| compound | system | theory | remark | result |
|---|---|---|---|---|
| step cyclo[CH(SiH₂)CHCHCHCH]* → (C5H5)* + SiH₂* on Mo/Si-terminated tetragonal MoSi₂(110) | - | RPBE//rev-vdW-DF2 | - | transition-state energy relative to the adsorbed reactant 0.58 eV |
| second transition structure along the aqueous reaction pathway for water-induced Si–O scission in SiO₂ modeled as a Si(OSiH₃)F₂-OSiH₃ cluster | 6 further explicit waters, in pure water, associative path; at this point: 2 H transfers | ωB97M-V/SMD//B3LYP-D4 | - | Wiberg bond index of the Si–O bond to the leaving group 0.71; intrinsic atomic orbital (IAO) charge on the Si center 1.96 e; intrinsic atomic orbital (IAO) charge of the departing oxygen -1.02 e |
| aqueous Ti–N bond cleavage by H2O in Ti(OH)₃-NHTi(OH)₃ (oxidized Ti nitride surface cluster) | 3 further explicit waters, in pure water, hydrolysis | ωB97M-V/C-PCM//B3LYP-D4 | this method missed its lab check; includes the metal's uptake of water; the metal may hold too few waters; forms with a further bridge, which can be much lower, were left out | complexation free energy at 25 °C (reactant complex minus separated reactants) -30.3 kJ mol⁻¹; transition-state Gibbs energy with respect to the separated reactants (Ti–N scission, 25 °C) -22.5 kJ mol⁻¹; G(product complex) − G(separated reactants) at 25 °C -96.5 kJ mol⁻¹ |
| unsupported 4-cation-layer (101) slab cleaved from ferroelectric o-Hf₀.₅Zr₀.₅O₂ (Pca21) | polar axis c, Hf and Zr in alternate planes, 1×2 cell, with 1 × (O²⁻ added on the positive face and O²⁻ taken off on the negative face) per 74 Å² cell | r2SCAN+rVV10 | not checked against measurements; it may have no barrier to the lower form; only metastable | polar displacement in the middle of the film as a fraction of the bulk value, along the bulk displacement direction 125 %; relative cation–anion displacement at the centre of the film (positive for cations shifted towards the positive surface) 0.281 Å |
| α-cristobalite SiO₂(101) slab bearing 4.9 single silanols (≡Si-OH) per square nanometer of surface | band of the Si-O stretch of O bonded to Si and Y (the lower in wavenumber of 2 such; one mode per cell) at the reacting site after the step Y-O-H* + HfCl4 → Y-O-HfCl3* + HCl (earlier: YCp3 binds at O-H and loses Cp as CpH, then H2O replaces the grafted group's Cp with OH, releasing CpH (twice)), 1.6 nm² cell | r2SCAN+rVV10 | one OH had gained or lost an atom beforehand, which the equation doesn't show; the product may have lower forms | average length of the bonds undergoing the stretching vibration 1.584 Å; Cartesian interatomic force constant along the bond 32.2 eV/Å² |
| the gas-phase protolysis B(CH3)3 + CH3CH2OH → B(CH3)2(OCH2CH3) + CH4 | - | transition-state theory with Eckart tunneling on ωB97M-V//ωB97X-D3(BJ) | this method missed its lab check on rates | log₁₀ of the rate coefficient in cm³ molecule⁻¹ s⁻¹ at 100 °C in the high-pressure limit -26.1; log₁₀ of the rate coefficient in cm³ molecule⁻¹ s⁻¹ at 200 °C in the high-pressure limit -23.8; log₁₀ of the rate coefficient in cm³ molecule⁻¹ s⁻¹ at 300 °C in the high-pressure limit -22.3; log₁₀ of the rate coefficient in cm³ molecule⁻¹ s⁻¹ at 400 °C in the high-pressure limit -21.1 |
| bare rutile GeO₂(110) slab | etch step SOCl2(g) → Cl (on 1 Ge) + SOCl (on 1 Ge and 1 O) (SOCl2 breaking its S-Cl bond), 1.07 nm² cell | r2SCAN+rVV10 | not checked against measurements; sensitive to the slab's thickness | barrier height ΔE‡ above the adsorbed pre-reaction complex 0.11 eV; energy of the transition state with respect to the infinitely separated reactants -0.99 eV; reverse activation barrier 0.75 eV; overall Ea (max. rise from any state to a later state) 0.11 eV |
| amorphous In-Ga-Zn oxide (In:Ga:Zn = 1:4:1) | Ga atom (bonded to 5 O; to 4 O without the defect; 3.27 Å from the defect) at interstitial H (charge -1; as H on metal; nearest metals Ga at 1.6 Å, Ga at 1.6 Å, Ga at 2.5 Å, Ga at 3.1 Å and Ga at 3.3 Å) | LAK on r2SCAN geometries | such values missed their lab check; a learned potential made the glass; usually not the lowest form at this charge; includes a lasting rearrangement of the glass | ⁷¹Ga QCC (C_Q) 15.0 MHz |
| gaseous Al2(NHtBu)2Cl4 | from the crystal with space group P21/c, 2 formula units per primitive cell, hypothetical packing copied from the Ga analogue | rev-vdW-DF2 | - | lowest harmonic vibrational frequency 11 1/cm |
| amorphous InGaO_x (In/Ga = 1/5) | Ga atom (bonded to 4 O at 1.81 to 1.91 Å), defect-free, quenched sample 4 | LAK on r2SCAN geometries | such values missed their lab check; a learned potential made the glass | ⁷¹Ga QCC (C_Q) -22.0 MHz |
| amorphous In-Ga-Zn-O (In:Ga:Zn = 2:3:1) | Zn atom (bonded to 4 O; to 5 O without the defect; 3.85 Å from the defect) at an O vacancy (charge +2; the missing O was bonded to 1 In and 2 Ga; nearest metals Ga at 2.2 Å, In at 2.2 Å, Ga at 2.8 Å, Zn at 3.0 Å and In at 3.1 Å) | LAK on r2SCAN geometries | such values missed their lab check; a learned potential made the glass | zinc-67 quadrupolar coupling C_Q 27.2 MHz |
| wurtzite-type Al₀.₈₆B₀.₁₄N(0001) capacitor with Ti-terminated TiN(111) electrodes at zero bias | 8 cation planes thick, ordered alloy with zigzag chains of the rarer cation, rock-salt TiN strained to fit the film, single domain | HSE06 band edges on the r2SCAN+rVV10 line-up | this method missed its lab check; an interface reacted | electron barrier height for polarization directed away from the interface 1.92 eV; electron Schottky barrier height with polarization pointing toward the interface 2.42 eV; depth of the valence-band maximum below the electrode Fermi level (P away from the interface) 3.97 eV; p-type SBH (polarization into the interface) 3.47 eV |